DFT results

With DFT (r2SCAN), we obtain for LaYO3 (C2/m) a V/N of 15 A^3/atom.